Computed values

Compound & Space group & Theory & Remark & Electron effective mass [m_e] \\
\hline
MnGe4S5 & I4, tetragonal & r²SCAN & not the ground state; doubtful & 0.35 \\